DFT results

Substitutional Cu on the Zr site (Cu_Zr) in baddeleyite (ZrO2) (charge 0, spin 1/2, about C1 symmetry, nucleus: Zr with 7 O at 2.05 to 2.28 Å, 2.11 Å from the atom with the most spin) was studied in DD-PBE0 on HSE06 geometries (remark: hardly checked against measurements for such a metal; the isotropic part lacks core polarization), where its axial hyperfine parameter b of ⁹¹Zr (defined by A∥ = a + 2b) equals 0.54 MHz.

C on O's site in HfZrO4 in Pc (polar orthorhombic phase, Hf and Zr in alternate (001) planes, charge +1, spin 1/2, on the O site with 2 Hf and 2 Zr at a mean 2.19 Å, about C1 symmetry, nucleus: Zr with 7 O at 2.04 to 2.27 Å, 4.52 Å from the atom with the most spin) was studied in DD-PBE0 on HSE06 geometries (remark: this charge is never the stable one; the isotropic part lacks core polarization), where its axial hyperfine parameter b of ⁹¹Zr (defined by A∥ = a + 2b) equals -1.10 MHz.